Computed values

Formula	Case	Theory	Adhesion energy between the two layers [J/m²]
LuOBr	ultrathin sheet, two monolayers in the same orientation, bromine above lutetium	vdW-DF-C09	0.293